Computed values

orthorhombic Ca2PF (space group Pmmn, no. 59) by r2SCANh -> calculated band gap 1.98 eV